Task: estimate the evGW0 from PBE result for RuPSe (space group P21/c).
Answer: lowest direct quasiparticle bandgap at the evGW₀ level 1.75 eV

Task: estimate the GGA-PBE result for Ni₂ZrHf₃ (space group Fmm2, #42).
Answer: modulus of rigidity 24 GPa and Young's modulus of elasticity 67 GPa